With rev-vdW-DF2, we obtain for Ti(CH3)Cl3 adsorbed on Al-terminated γ-TiAl(110) precovered with 8.8 CH3 per nm² (cell cross-section 1.37 nm^2) (remark: the surface itself rearranges; the layer has a lower arrangement that the search missed; the search may have missed a lower arrangement of the layer; may include a further rebuilding of the surface; the layer is metastable) a largest Ti-Cl bond length inside the adsorbate of 2.45 Å.